Simulation summary

compound; space group; method; ΔHf [eV per atom]
CdBaH4; P2_1/m; DFT (PBEsol); -0.27